{"formula": "polar orthorhombic zirconium(IV) oxide", "case": "(100) in-plane biaxial strain of +1%", "xc": "PET-MAD-S 1.6+D3(BJ) (machine-learned potential)", "strain-induced change in total energy [meV atom⁻¹]": 2.859, "mean biaxial stress (tension positive) [GPa]": 4.157}
{"formula": "ordered In0.5Ga0.5Te", "sg": "#23", "case": "(001) in-plane biaxial strain of -1.5%", "xc": "DFT-PBE", "strain-induced change in total energy [meV atom⁻¹]": 2.096, "mean biaxial stress (tension positive) [GPa]": -0.733}